hexagonal NiPdSi (space group P-62m, No. 189)
functional: DFT-r2SCAN
remark: doubtful: the cell and its end members may not have kept one structure
formation energy referenced to the P-62m phases of Pd2Si and Ni2Si: 124.2 meV/atom